DFT-PBE run on ZnMnO3 (I4/mcm) finished: total magnetic moment per atom = 0.00 μB per atom
DFT (r2SCAN) run on CdVO3 (Cmcm, orthorhombic), input geometry: Cmc2_1, No. 36 finished: maximum atom-resolved spin moment = 1.021 μ_B, relative energy vs. the Cmcm polymorph = 0.00 meV/atom
DFT-PBE run on Zr4Mn2In5 (P2/m) finished: heat of formation = -0.22 eV atom⁻¹
SevenNet-l3i5 (machine-learned potential) run on InGa3O6 (Cm, monoclinic), (010) plane strained biaxially by +2% finished: average volume per atom = 12.2 Å³ per atom
DFT (r2SCAN) run on Pt6GeSi2 (P-6), +2% uniaxial strain along [0001], other dimensions held finished: electronic density of states near the Fermi level (within about 0.2 eV) = 0.205 states/eV per atom, E_strained − E_unstrained = 4.004 meV/atom, uniaxial stress σ (positive in tension) = 4.305 GPa
LDA (VWN) run on La2MnCoPb2 (P-4m2) finished: calculated band-gap energy = 0.00 eV
DFT-PBE run on Al3As2Sb (Imm2, orthorhombic) finished: compression modulus = 60 GPa
r2SCAN+D3(BJ) run on Ga2TeSe (P3m1, trigonal), (0001) plane strained biaxially by -0.8% finished: unit-cell parameter a = 3.889 Å, c = 33.07 Å, calculated density = 5.308 g/cm^3, mean NN distance = 2.490 Å, smallest first-neighbour distance of gallium = 2.414 Å, longest Ga–neighbour distance in the first coordination sphere = 2.615 Å
GFN1-xTB (tight binding) run on SiGe3 (P-4m2, tetragonal) finished: average volume per atom = 23.7 Å³ per atom
DFT (r2SCAN) run on SiGeO4 (P2_1, monoclinic) finished: unit-cell parameter a = 4.951 Å, cell length b = 8.370 Å, c = 5.098 Å, calculated density = 2.960 g/cm^3, mean NN distance = 1.632 Å, β angle of the conventional unit cell = 119.0 degrees
SevenNet-0 (machine-learned potential) run on ZrVN2 (Pmmm, orthorhombic) finished: compression modulus = 307 GPa
PET-MAD-S 1.6 (machine-learned potential) run on HfN (P6_3/mmc, hexagonal), initially NiAs-type finished: heat of formation = -1.55 eV atom⁻¹ [measured: HfN (B1, Fm-3m): formation enthalpy -88.2 kcal/mol (298 K)]